Computed values

* K4IF3 (Pm-3m): PBEsol (remark: doubtful: the cell and its end members may not have kept one structure) mixing energy relative to KI and KF in the Fm-3m structure 282.8 meV/atom